With DFT (LDA), we obtain for C34H54Se2 (#2) (remark: doubtful: it includes the strain energy of another functional's geometry) a formation energy of -0.21 eV per atom.
With MACE-MPA-0 (machine-learned potential), we obtain for the Ag-In compound AgIn4 (#166) a formation energy of 0.02 eV per atom.